Simulation summary

When a surface O atom (bonded to In, and to Ta of the adsorbate; accepting an H bond from O; 0.1 Å above the adsorbate-free surface's top heavy atom) beside intact adsorbed TaCl5 on OH-terminated amorphous InGaZnO4 (6.9 OH nm⁻²) (θ = 0.86 nm⁻²) is calculated with r²SCAN+rVV10 (remark: one small patch, and a learned potential made the glass; the surface is metastable, as it has a lower form; at best metastable, as a reacted form is lower; a bond of the surface opens), the bond distance R(O–In) is 2.26 Å, the interatomic distance of the O-Ta bond (substrate to adsorbate) is 1.82 Å and the H···acceptor distance of the hydrogen bond accepted from O is 1.57 Å.